First-principles data

With DFT-r2SCAN, we obtain for beryllium diffusion along the Σ5 (210)[001] symmetric tilt grain boundary in fcc rhodium (remark: this method missed its lab check) a relative energy of substitutional Be, referenced to the most stable Be state there of 0.62 eV and an E(Be interstitial or interstitialcy) − E(most stable Be state there) of 0.00 eV.

With DFT-PBEsol, we obtain for beryllium diffusion along the coincidence-site-lattice interface between rhodium (111) and titanium-terminated TiN(111) (periodic interface cell with 16:13 surface cells, 13.9° between the lattices, TiN strain -0.4% × -0.4%) (remark: the same calculation in r2SCAN missed its lab check; an idealized interface) a relative energy of substitutional Be, referenced to the most stable Be state there of 0.00 eV and an E(Be interstitial or interstitialcy) − E(most stable Be state there) of 1.20 eV.